Computed values

When a nearest-neighbor Vac<sub>O</sub>–Si<sub>Hf</sub> pair in polar orthorhombic hafnia (space group Pca2<sub>1</sub>) (charge +1, spin 1/2, on the O site with 4 Hf at a mean 2.18 Å, about C1 symmetry, nucleus: Hf with 6 O at 2.02 to 2.26 Å, with the most spin) is calculated with r²SCAN on HSE06 geometries (remark: hardly checked against measurements for such a metal; the electron may be partly the host's own; the orbital term is left out, and may be large; the isotropic part lacks core polarization), the ¹⁷⁷Hf isotropic hyperfine parameter a<sub>iso</sub> is 154 MHz and the ¹⁷⁷Hf dipolar HFC A<sub>dip</sub> (A∥ = A<sub>iso</sub> + 2A_dip) is 11.0 MHz.